Calculated properties

When Pt₃Rh₂Al (space group Cmmm) is calculated with HSE06 hybrid DFT, the average volume per atom is 14 Å³ per atom.
We ran r2SCAN meta-GGA on CoRhCl₆ (space group R-3) (under 3 GPa) and found that its average volume per atom is 19 Å³ per atom.